Simulation summary

r2SCAN run on amorphous InGaZnO4 generated with a cooling rate of 3 K/ps, In atom (bonded to 5 O at 2.05 to 2.18 Å), defect-free, quenched sample 3 (remark: such values missed their lab check, which had only other elements; a learned potential made the glass) finished: ¹¹⁵In quadrupolar coupling constant C_Q = 148 MHz, quadrupolar asymmetry = 0.45